DFT results

ZnInGaTeS3 (P1, no. 1) / r2SCAN+D3(BJ) / ΔE_mix vs. I-4 ZnInGaTe4 and I-4 ZnInGaS4 25.57 meV atom⁻¹